Simulation summary

With rev-vdW-DF2, we obtain for the reaction cyclo[CH(O)CHCHCHCH]* → CHCHCHCHCHO* on Ir(111) a C–C distance at the transition state (breaking bond) of 2.16 Å, an absolute value of the transition-state imaginary frequency, frozen slab of 398 cm-1, a transition-state net Bader charge of the adsorbate of -0.46 e and a ZPE difference between transition state and initial state of -0.08 eV.
Calculations on Mg on Sr's site in cubic SrTiO3 (Pm-3m) with DD-RSH-CAM (remark: the carriers may be the host's own; a charge may not be stable) yield a max. stable charge state q of 2 e.
With r2SCAN+rVV10, we obtain for In-doped rocksalt Al₀.₇₅Sc₀.₂₅N with 4.17% of the cation sites substituted (zero pressure, one Al₃₄Sc₁₂In₂N₄₈ SQS) an effective coordination number of N of 5.8 and an average bond length lav of N of 2.088 Å.
Calculations on the gas-phase dissociation HfCl3(NHMe) → HfCl2(NHMe) + Cl with r2SCAN-D4//ωB97X-D3(BJ) (remark: not checked against measurements) yield a bond dissociation energy D_0 of 5.29 eV.
With r2SCAN+rVV10, we obtain for scandium replacing aluminum paired with oxygen replacing nitrogen at the 180-degree domain wall on (10-10) in wurtzite AlN (zigzag-type inversion domain wall (IDB*), charge +1, defect occupying (0.333, 0.667, 0) and (0.333, 0.667, 0.5) of the non-polar reference cell, one per 93 Å² of wall) (remark: not checked against measurements; uncorrected for its images' field, which can attract the wall) a binding energy of the defect to the domain wall, positive for attraction of 0.136 eV and an energy difference between the two domains (absolute value) of 0.293 eV.
With ωB97X-D3(BJ), we obtain for the gas-phase ligand exchange WOCl4 + SiH2I2 → WOCl3I + SiH2ClI a length of the reacting W–Cl bond in the first reactant of 2.28 Å, a Mayer's bond order for the reacting tungsten-chlorine bond in the first-listed reactant of 1.10, a Hirshfeld atomic charge on tungsten in reactant 1 of 0.69 e, a reacting Si-I bond distance in reactant 2 of 2.41 Å, a Mayer bond order of the reacting Si-I bond in the second reactant of 1.18 and a q(Si) (Hirshfeld, second reactant) of 0.24 e.
With r2SCAN meta-GGA, we obtain for tungsten (Im-3m) (under uniaxial strain perpendicular to (110), in-plane lattice parameters fixed) an elastic strain energy per atom under a tensile strain of 1.2% of 3.7 meV per atom, an elastic strain energy per atom under a tensile strain of 3% of 22.6 meV per atom, an elastic strain energy per atom under a tensile strain of 6% of 85.0 meV per atom, an elastic strain energy per atom under a tensile strain of 9% of 179.5 meV per atom, an elastic strain energy per atom under a tensile strain of 12% of 298.0 meV per atom and an elastic strain energy per atom under a tensile strain of 15% of 433.3 meV per atom.
Calculations on interstitial H in non-crystalline In-Zn oxide of metal ratio In:Zn = 1:5 (model 1 (150 atoms/cell)) with r2SCAN meta-GGA (remark: a learned potential made the glass; not checked against measurements; the RPA puts such levels lower in energy; the trap may ionise in a larger cell) yield a +1/-1 transition level depth below the conduction band edge, from the global-minimum site of each charge state of -0.89 eV.
Calculations on the reaction Zr-O + H2O → Zr-OH + H-O of one molecule with one Zr-O bond in amorphous-phase ZrSiO₄ (attack on the Zr of an ZrO5 unit at one 2.09 Å bond chosen for a low saddle point, leaving O shared by 3 Zr at 98° and 149° to that bond) with r2SCAN on r2SCAN+rVV10 geometries (remark: not checked against measurements; a learned potential made the glass; other bonds change too; the search is unsure in glasses with a metal) yield a reactant complex energy with respect to the isolated molecule and the empty glass of -1.15 eV.
Calculations on gaseous IrF(CO) (name: carbonylfluoroiridium) with ωB97X-D3(BJ) yield an internuclear separation R(Ir–F) of 1.938 Å, an internuclear separation R(Ir–C) of 1.855 Å and an angle between the Ir–C and Ir–F bonds of 180 °.
Calculations on an O atom (bonded to 2 In, 1 Ga and 1 Zn; 3.81 Å from the defect) at an O vacancy holding one H (charge +1; as H on metal; the missing O was bonded to 1 In, 1 Ga and 2 Zn; nearest metals Ga at 1.8 Å, Zn at 2.0 Å, Zn at 2.4 Å, In at 2.6 Å and Zn at 3.5 Å) in amorphous In-Ga-Zn oxide (In:Ga:Zn = 2:1:3) with LAK on r2SCAN geometries (remark: such values missed their lab check; a learned potential made the glass) yield a ¹⁷O quadrupolar coupling constant C_Q of -1.40 MHz.
Calculations on the gas-phase dissociative ionization e⁻ + MoO2Cl(OEt) → MoO2Cl + OEt⁺ (rearranged) + 2 e⁻ with PBE0-D3(BJ)//ωB97X-D3(BJ) (remark: not checked against measurements) yield a thermochemical threshold at 0 K of 10.47 eV.
With HSE06 on r2SCAN geometries, we obtain for a Ga atom (neighbours O at 1.81, 1.81 and 1.86 Å; nearest metal Ga at 3.16 Å; 1.88 Å from the defect) with the most spin in its sphere at an O vacancy (charge +1; the missing O was bonded to 2 In and 1 Ga; nearest metals In at 1.7 Å, Ga at 1.9 Å, In at 2.3 Å, Ga at 3.7 Å and Ga at 3.7 Å) in amorphous InGaZnO4 (remark: not checked against measurements; a learned potential made the glass; this method's Ga and In couplings were 30 to 70% too small in two measured radicals; the isotropic part lacks core polarization; this form is never the stable one in HSE06) a ⁶⁹Ga isotropic hyperfine coupling constant of 809 MHz, a ⁶⁹Ga hyperfine tensor principal component with the smallest absolute value of 760 MHz, a gallium-69 principal hyperfine parameter A of intermediate magnitude of 762 MHz and a ⁶⁹Ga hyperfine coupling Azz (largest-magnitude principal value) of 905 MHz.
With HSE06 hybrid DFT, we obtain for a Ge vacancy near the interface of pseudomorphic Si0.75Ge0.25 on Si(001) (3.4 Å into the Si0.75Ge0.25 from interface 1, at a site bonded to 2 Ge + 2 Si) (remark: one site in one model) a total spin magnetization in charge state +2 of 0.00 μB and a smallest Ge-Ge interatomic distance across the vacant site (charge state +2) of 3.75 Å.
With harmonic transition-state theory on r2SCAN+rVV10//rev-vdW-DF2, we obtain for the surface reaction CNH₂_ads → NH₂_ads + C_ads at the Si-terminated (10-12) surface of NbSi₂ (remark: the same calculation in rev-vdW-DF2 missed its lab check on barriers; the surface itself rearranges) a log10(kf/s⁻¹) at 200 °C of 1.2, a log10(kf/s⁻¹) at 300 °C of 3.3 and a log10(kf/s⁻¹) at 400 °C of 4.8.
With r2SCAN meta-GGA, we obtain for V_Al–V_Hf complex in Al₃Hf (I4/mmm) (tetragonal D0_22-ordered, space group I4/mmm (No. 139)) (remark: not checked against measurements) a migration volume in the basal plane of -0.2 Å^3, a harmonic TST attempt frequency (Vineyard) for basal-plane hops of 8.2 THz and an absolute value of the imaginary vibrational frequency at the transition state for diffusion within the basal plane of 2.4 THz.
With r2SCAN meta-GGA, we obtain for C at the Σ13 (431)[-111] symmetric tilt grain boundary in bcc Mo (one solute atom per 1.01 nm²) (remark: this method missed its lab check) a ΔE_seg for the lowest-energy segregation site, bulk Mo interstitial reference (negative = attractive) of -1.77 eV.
Calculations on the substitutional-interstitial Zr-O pair (Zr on the Cu site) in copper (Fm-3m) (108 atoms in the defect-free supercell) with r2SCAN meta-GGA (remark: not checked against measurements) yield a binding energy Eb in the most energetically favorable arrangement identified (positive values indicate attraction) of 1.160 eV.
With rev-vdW-DF2, we obtain for C5H5* → cyclo[CCHCHCHCH]* + H* on Al/Rh-terminated RhAl(110) a C-H bond length in the transition state (breaking bond) of 1.75 Å, an absolute value of the transition-state imaginary frequency, frozen slab of 745 cm-1, a transition-state net Bader charge of the adsorbate of -0.71 e and a ZPE difference between transition state and initial state of -0.16 eV.
Calculations on gaseous ZrCl(OH)2 (name: chlorodihydroxozirconium) with ωB97M-V//ωB97X-D3(BJ) yield a proportion of Zr 4d character in the vertically ionised molecular orbital of 66 %, a proportion of Zr 5s character in the vertically ionised molecular orbital of 30 % and an RMS radius of the vertically ionized orbital of 1.6 Å.
Calculations on the gas-phase dissociative ionization e⁻ + WO2F → WO2 + F⁺ + 2 e⁻ with ωB97M-V//ωB97X-D3(BJ) (remark: not checked against measurements; spin-contaminated) yield a thermochemical threshold at 0 K of 23.68 eV.
Calculations on Pd₅ZnP (P4/mmm) (orientation-averaged, single crystal, diffuse surface scattering (p = 0)) with r2SCAN + a Boltzmann size-effect model (remark: not checked against measurements; its bulk resistivity comes from a calculation that missed its lab check) yield a film resistivity ρ at t = 5 nm, T = 295 K of 27.4 μΩ-cm, a film resistivity ρ at t = 10 nm, T = 295 K of 20.0 μΩ-cm, a film resistivity ρ at t = 20 nm, T = 295 K of 16.0 μΩ-cm and a film resistivity ρ at t = 50 nm, T = 295 K of 13.6 μΩ-cm.
With rev-vdW-DF2, we obtain for BN (P-6m2) (remark: not checked against measurements) a free energy of formation from α-rhombohedral boron and N₂ gas (1 bar) at 200 °C, harmonic approximation of -1.080 eV atom⁻¹, a free energy of formation from α-rhombohedral boron and N₂ gas (1 bar) at 300 °C, harmonic approximation of -1.034 eV atom⁻¹ and a free energy of formation from α-rhombohedral boron and N₂ gas (1 bar) at 400 °C, harmonic approximation of -0.989 eV atom⁻¹.
Calculations on B migration by the interstitial mechanism in beta-Si3N4 (P63/m) (path: the lowest for long-range travel along one line, charge -1) with HSE06 hybrid DFT (remark: a rival form or path lies close; not checked against measurements) yield a lowest eigenvalue of the saddle-point elastic dipole tensor relative to the orientation-averaged ground state (positive for lattice expansion) of -21.4 eV, an intermediate principal component of the activation elastic dipole, saddle point minus orientation-averaged ground state (positive if it expands the crystal) of 12.4 eV and a max. principal value of the migration dipole tensor, transition state minus orientational average of the ground state (> 0 for expansion) of 27.3 eV.